- RbAlP (#12), uniaxial strain ∥ [010]: -0.8%: DD-r²SCANH calculated band gap 1.5 eV